According to r2SCAN+rVV10, the band of the antisymmetric deformation of CH3 bonded to C (mixed with the antisymmetric deformation of CH3 bonded to N; scissor of CH2 bonded to C and N; 5 modes per cell) at the reacting site before the step (O)2Hf(NEtMe)2* + H2O → (O)2Hf(NEtMe)(OH)* + HNEtMe (earlier: Hf(NEtMe)4 binds at O-H and loses NEtMe as HNEtMe, then the grafted group loses NEtMe as HNEtMe to another O-H) on amorphous SiO2 with 4.1 OH per nm² (1.5 nm² cell) (remark: one small patch, and a learned potential made the glass) has a contribution of the assigned motion to the band of 53 %.